Within ωB97X-D3(BJ), gaseous Co(vtms)(CO)2(NO)⁺ (doublet, cation of: dicarbonyl(nitrosyl)(vinyltrimethylsilane)cobalt) is found to have a smallest C-Co-vtms angle of 101 degrees, a largest C-Co-vtms angle of 104 degrees and a N-Co-vtms angle of 136 degrees.